When the gas-phase dissociation MoO2Cl2(NMe3) → MoO2Cl(NMe3) + Cl is calculated with B2GP-PLYP-D3(BJ)//ωB97X-D3(BJ) (remark: not checked against measurements), the BDE(0 K) is 3.53 eV.
We ran CCSD(T)//ωB97X-D3(BJ) on the gas-phase dissociation SnH2Cl2 → SnH2Cl + Cl (remark: not checked against measurements) and found that its BDE(0 K) is 3.90 eV.
We ran r2SCAN-D4//ωB97X-D3(BJ) on the unimolecular decomposition of RuHF₂(g) to RuF₂(g) and H(g) (remark: not checked against measurements) and found that its BDE(0 K) is 2.48 eV.
When the gas-phase dissociation MoO2(OEt) → MoO2 + OEt is calculated with B2GP-PLYP-D3(BJ)//ωB97X-D3(BJ) (remark: not checked against measurements; a structure keeps a stray imaginary mode), the BDE(0 K) is 4.58 eV.
We ran r2SCAN-D4//ωB97X-D3(BJ) on the gas-phase dissociation Cr(CO)3 → Cr(CO)2 + CO (remark: not checked against measurements; a ground state's spin is unsure) and found that its BDE(0 K) is 1.43 eV.
When the gas-phase dissociation MoBr → Mo + Br is calculated with ωB97M-V//ωB97X-D3(BJ) (remark: not checked against measurements; includes a large, rough spin-orbit shift), the BDE(0 K) is 3.21 eV.
When the gas-phase dissociation GeMe2(NMe2) → GeMe2 + NMe2 is calculated with B2GP-PLYP-D3(BJ)//ωB97X-D3(BJ) (remark: not checked against measurements; a structure keeps a stray imaginary mode), the BDE(0 K) is 2.09 eV.
When the unimolecular decomposition of PH₂Cl(g) to PH₂(g) and Cl(g) is calculated with B2GP-PLYP-D3(BJ)//ωB97X-D3(BJ) (remark: not checked against measurements), the BDE(0 K) is 3.22 eV.
When the unimolecular decomposition of H₂CN(g) to HCN(g) and H(g) (parent molecule: methaniminyl radical) is calculated with PBE0-D3(BJ)//ωB97X-D3(BJ) (remark: not checked against measurements), the BDE(0 K) is 1.32 eV.
We ran r2SCAN-D4//ωB97X-D3(BJ) on the unimolecular decomposition of BOBr(g) to BO(g) and Br(g) (remark: not checked against measurements) and found that its BDE(0 K) is 4.33 eV.
When the gas-phase dissociation Si(iPr)F3 → Si(iPr)F2 + F is calculated with PBE0-D3(BJ)//ωB97X-D3(BJ) (remark: not checked against measurements), the BDE(0 K) is 6.74 eV.
When the CF₃ + CO dissociation channel of the isolated CF₃CO molecule (parent molecule: trifluoroacetyl radical) is calculated with B2GP-PLYP-D3(BJ)//ωB97X-D3(BJ) (remark: not checked against measurements), the BDE(0 K) is 0.24 eV.
We ran r2SCAN-D4//ωB97X-D3(BJ) on the gas-phase dissociation CFCl2 → CFCl + Cl (remark: not checked against measurements) and found that its BDE(0 K) is 2.82 eV.
When the gas-phase dissociation CrO2F → CrOF + O is calculated with ωB97M-V//ωB97X-D3(BJ) (remark: not checked against measurements; unsure, as CCSD(T) disagrees), the BDE(0 K) is 4.24 eV.
When the gas-phase dissociation WClBr2 → WClBr + Br is calculated with B2GP-PLYP-D3(BJ)//ωB97X-D3(BJ) (remark: not checked against measurements; a ground state's spin is unsure), the BDE(0 K) is 3.92 eV.
We ran PBE0-D3(BJ)//ωB97X-D3(BJ) on the gas-phase dissociation InOCl → InCl + O (remark: not checked against measurements) and found that its BDE(0 K) is 2.07 eV.
When the unimolecular decomposition of GeCl₂I₂(g) to GeClI₂(g) and Cl(g) is calculated with B2GP-PLYP-D3(BJ)//ωB97X-D3(BJ) (remark: not checked against measurements), the BDE(0 K) is 3.55 eV.
We ran r2SCAN-D4//ωB97X-D3(BJ) on the unimolecular decomposition of InCl₂Br(g) to InCl₂(g) and Br(g) (remark: not checked against measurements) and found that its BDE(0 K) is 3.15 eV.
We ran ωB97M-V//ωB97X-D3(BJ) on the gas-phase dissociation InMe2(AsH3) → InMe(AsH3) + CH3 (remark: not checked against measurements) and found that its BDE(0 K) is 1.16 eV.
We ran r2SCAN-D4//ωB97X-D3(BJ) on the gas-phase dissociation MoCl2(NH2) → MoCl2 + NH2 (remark: not checked against measurements) and found that its BDE(0 K) is 3.58 eV.
We ran B2GP-PLYP-D3(BJ)//ωB97X-D3(BJ) on the MoCl(CO)₄ + CO dissociation channel of the isolated MoCl(CO)₅ molecule (remark: not checked against measurements) and found that its BDE(0 K) is 1.18 eV.
We ran r2SCAN-D4//ωB97X-D3(BJ) on the gas-phase dissociation Mo(O2CH)2 → Mo(O2CH) + O2CH (remark: not checked against measurements) and found that its BDE(0 K) is 5.11 eV.
We ran CCSD(T)//ωB97X-D3(BJ) on the unimolecular decomposition of SnBrI(g) to SnI(g) and Br(g) (remark: not checked against measurements) and found that its BDE(0 K) is 3.23 eV.
When the unimolecular decomposition of C₂H₅Cl(g) to CH₂ClCH₂(g) and H(g) (parent molecule: chloroethane) is calculated with r2SCAN-D4//ωB97X-D3(BJ) (remark: not checked against measurements), the BDE(0 K) is 4.06 eV.
When the unimolecular decomposition of MoOBr(g) to MoO(g) and Br(g) is calculated with r2SCAN-D4//ωB97X-D3(BJ) (remark: not checked against measurements), the BDE(0 K) is 4.12 eV.
We ran PBE0-D3(BJ)//ωB97X-D3(BJ) on the gas-phase dissociation SnMeF → SnMe + F (remark: not checked against measurements) and found that its BDE(0 K) is 4.96 eV.
We ran r2SCAN-D4//ωB97X-D3(BJ) on the gas-phase dissociation PH(NH2) → PH + NH2 (remark: not checked against measurements; a structure keeps a stray imaginary mode) and found that its BDE(0 K) is 3.18 eV.
When the ZrF₃ + NH₂ dissociation channel of the isolated ZrF₃(NH₂) molecule is calculated with ωB97M-V//ωB97X-D3(BJ) (remark: not checked against measurements), the BDE(0 K) is 4.36 eV.
We ran ωB97M-V//ωB97X-D3(BJ) on the gas-phase dissociation MoCpH(CO)2 → MoCp(CO)2 + H (remark: not checked against measurements; a ground state's spin is unsure) and found that its BDE(0 K) is 2.72 eV.
We ran r2SCAN-D4//ωB97X-D3(BJ) on the CH₃CF₂ + CH₃ dissociation channel of the isolated CH₃CF₂CH₃ molecule (parent molecule: 2,2-difluoropropane) (remark: not checked against measurements) and found that its BDE(0 K) is 3.69 eV.
When the gas-phase dissociation Mo(C2H4)(CO) → Mo(C2H4) + CO is calculated with PBE0-D3(BJ)//ωB97X-D3(BJ) (remark: not checked against measurements; a ground state's spin is unsure), the BDE(0 K) is 1.35 eV.
When the gas-phase dissociation SiMe3(OtBu) → SiMe3 + OtBu is calculated with PBE0-D3(BJ)//ωB97X-D3(BJ) (remark: not checked against measurements), the BDE(0 K) is 4.78 eV.